Calculated properties

r²SCAN+rVV10 predicts that the reaction O-Hf(OiPr)3* + H2O → O-Hf(OH)(OiPr)2* + iPrOH (co-reactant's ligand exchange; following O-H* + Hf(OiPr)4 → O-Hf(OiPr)3* + iPrOH; the grafted Hf is bonded to one O and one OH of the surface) on α-cristobalite SiO₂(101) with 4.9 single Si-OH groups per nm² (1.63 nm² simulation cell) (remark: the reference surface relaxed to a lower form) has a length of the new Hf-O bond in the product of 2.03 Å.